First-principles data

With ωB97M-V/SMD//B3LYP-D4, we obtain for the first intermediate in the aqueous cleavage of the Ta-O bond of TaO(OH)2-OTaO(OH)2 (a cluster model of Ta2O5) by oxalic acid (3 further explicit waters, etchant at 1 mol/L, a path on which the metal first binds the new group; at this point: with the bond whole and a new group other than water on the metal) a Wiberg bond order (WBO) of the tantalum–oxygen bond to the leaving group of 0.83, a partial charge on the central Ta from IAO population analysis of 2.00 e and a partial charge on the leaving oxygen from intrinsic atomic orbital analysis of -0.79 e.